DFT results

An ultrathin sheet of titanium(III) oxybromide was studied in GGA-PBEsol, where its density of states within about 0.2 eV of the Fermi level equals 0.509 states/eV per atom. Li2MnCoP2 (space group P-4m2) (-1% biaxial strain in the (001) plane) was studied in r²SCAN+rVV10, where its density of states within about 0.2 eV of the Fermi level equals 0.499 states/eV per atom, its energy relative to the unstrained cell equals 1.774 meV/atom and its mean in-plane stress, positive in tension equals -2.199 GPa. Within PBEsol0, Sn$_{2}$Ge$_{2}$SSe$_{3}$ (space group Pm) (-1.2% axial strain in the [100] direction) is found to have a computed band gap of 1.64 eV. Within GGA-PBEsol, IrLi (space group P-6m2) ([0001], [11-20] shear strain component = +2.25%) (remark: doubtful) is found to have a mean Fermi velocity of 4.998 10⁵ m/s.